First-principles data

Co(tmeda)Cl$_{2}$(ads) + SiH$_{3}$(ads) → Co(tmeda)Cl(ads) + SiH$_{3}$Cl(ads) on CoSi$_{2}$(110) with mixed Co/Si termination, tmeda: tetramethylethylenediamine | rev-vdW-DF2 (remark: this method puts whole depositions too far uphill) | surface reaction energy ΔE, each adsorbate in its own cell 0.29 eV